First-principles data

rMS-RPBEl predicts that As2CrMoP2 (No. 8) (remark: doubtful: it includes the strain energy of another functional's geometry) has an energy of mixing ΔE_mix (reference states: MoCrAs4 and MoCrP4, both in space group Cm) of 14.19 meV atom⁻¹.